Within LC-ωPBE, a neutral As antisite on the Ga site (As_{Ga}) (site 2 of 3) in monoclinic In5Ga3As5Sb3 [Cm, No. 8] (48-atom host supercell) (remark: doubtful) is found to have a theoretical largest eigenvalue gap in the neighborhood of the Fermi level of 3.674 eV and a theoretical energy gap between occupied and unoccupied states of 3.674 eV.